First-principles data

When GeP2S6 (R3, rhombohedral) is calculated with r2SCAN+rVV10, the energy of exfoliation is 17.3 meV Å⁻², the energy per atom required to isolate a layer from the bulk is 58 meV atom⁻¹, the monolayer ionization energy is 6.47 eV, the E_vac − E_CBM (monolayer) is 5.11 eV and the overall nucleus-to-nucleus thickness of the 2D sheet is 3.19 Å.

We ran r2SCAN+rVV10 on C12H14N4O4Zn (C2/c, monoclinic) and found that its energy of exfoliation is 22.8 meV Å⁻², its energy per atom required to isolate a layer from the bulk is 41 meV atom⁻¹, its monolayer ionization energy is 4.92 eV, its E_vac − E_CBM (monolayer) is 1.31 eV and its overall nucleus-to-nucleus thickness of the 2D sheet is 6.53 Å.

We ran r2SCAN+rVV10 on AcSAt (R-3m, rhombohedral) and found that its energy of exfoliation is 11.9 meV Å⁻², its energy per atom required to isolate a layer from the bulk is 41 meV atom⁻¹ and its monolayer ionization energy is 6.47 eV.

When TaNi2TeSe (Pnma) is calculated with r2SCAN+rVV10, the energy of exfoliation is 23.1 meV Å⁻², the energy per atom required to isolate a layer from the bulk is 52 meV atom⁻¹, the E_exf (lower-energy stacking) is 23.4 meV Å⁻², the monolayer density of states at the Fermi level is 0.48 per eV per atom and the monolayer WF is 4.66 eV.

We ran r2SCAN+rVV10 on CaSnCl4 (C2/m, monoclinic) and found that its energy of exfoliation is 9.9 meV Å⁻², its energy per atom required to isolate a layer from the bulk is 50 meV atom⁻¹ and its E_exf (lower-energy stacking) is 11.2 meV Å⁻².

When VS2 (P6_3/mmc, hexagonal) (layer: kind 2 of 2) is calculated with r2SCAN+rVV10, the energy of exfoliation is 22.1 meV Å⁻², the energy per atom required to isolate a layer from the bulk is 65 meV atom⁻¹, the monolayer ionization energy is 6.30 eV and the E_vac − E_CBM (monolayer) is 5.82 eV.

When IrSe2 (P-1) is calculated with r2SCAN+rVV10, the energy of exfoliation is 22.6 meV Å⁻², the energy per atom required to isolate a layer from the bulk is 82 meV atom⁻¹ and the monolayer ionization energy is 5.62 eV.

We ran r2SCAN+rVV10 on MgAl2Te4 (R-3m, rhombohedral) and found that its energy of exfoliation is 14.1 meV Å⁻², its energy per atom required to isolate a layer from the bulk is 31 meV atom⁻¹ and its monolayer ionization energy is 4.66 eV.

When BiAsSe3 (R3m, rhombohedral) is calculated with r2SCAN+rVV10, the energy of exfoliation is 19.9 meV Å⁻², the energy per atom required to isolate a layer from the bulk is 54 meV atom⁻¹ and the vacuum level shift ΔE_vac across the layer is 0.05 eV.

We ran r2SCAN+rVV10 on Nb(S2)(P2S6) (Cmce) and found that its energy of exfoliation is 10.5 meV Å⁻², its energy per atom required to isolate a layer from the bulk is 56 meV atom⁻¹, its monolayer ionization energy is 5.63 eV and its E_vac − E_CBM (monolayer) is 3.97 eV.

When GdRhBr6 (C2) is calculated with r2SCAN+rVV10, the energy of exfoliation is 12.6 meV Å⁻², the energy per atom required to isolate a layer from the bulk is 61 meV atom⁻¹, the monolayer ionization energy is 6.98 eV and the E_vac − E_CBM (monolayer) is 4.85 eV.

We ran r2SCAN+rVV10 on NaICl4 (C2/c, monoclinic) and found that its energy of exfoliation is 6.7 meV Å⁻², its energy per atom required to isolate a layer from the bulk is 28 meV atom⁻¹, its exfoliation energy without layer relaxation is 9.1 meV Å⁻² and its E_exf (lower-energy stacking) is 7.1 meV Å⁻².